Simulation summary

Q: What does GGA-PBEsol give for a (11-20)-oriented PtNi2Si3 surface (R3m, #160) (d_slab = 5.6 Å) (remark: doubtful: the cells may differ in a second way, such as a distortion that only some of them made, so their differences needn't come from the stated change)?
A: The γ_surf is 1.69 J/m2.

Task: estimate the GGA-PBEsol result for a (100)-oriented Ga6PAs5 surface (C2, #5) (d_slab = 11.9 Å).
Answer: γ_surf 0.69 J/m2